[PBE0-D3(BJ)//ωB97X-D3(BJ)] the gas-phase dissociative ionization e⁻ + SiHClBr → SiHBr⁺ + Cl + 2 e⁻ (remark: not checked against measurements): reaction threshold energy from thermochemistry at 0 K = 12.37 eV
[ωB97X-D3(BJ)] gaseous NiOCl⁻, triplet, anion of: chlorooxonickel: mode 1 harmonic frequency (4 modes sorted low to high) = 136 1/cm, mode 2 harmonic frequency (4 modes sorted low to high) = 137 1/cm, mode 3 harmonic frequency (4 modes sorted low to high) = 336 1/cm, mode 4 harmonic frequency (4 modes sorted low to high) = 892 1/cm